r2SCAN + spin-orbit coupling predicts that holes in In2SbP (I-42d) (remark: The undoped crystal's own electrons and holes change the coefficient by 10 μV/K or more up to 10¹⁸ per cm³ at 600 K and up to 10¹⁹ at 900 K, and the second set's often at heavier doping and lower temperature too. Those values, of which some even have their sign reversed, hang on the gap, and on giving electrons and holes the same relaxation time. r2SCAN usually makes a gap too narrow. HSE06 gives these bands a gap of 0.69 eV) has a highest power factor normalised by the relaxation time at 300 K of 6.1 ×10¹⁰ W/(m K² s), a highest power factor normalised by the relaxation time at 600 K of 23 ×10¹⁰ W/(m K² s) and a highest power factor normalised by the relaxation time at 900 K of 46 ×10¹⁰ W/(m K² s).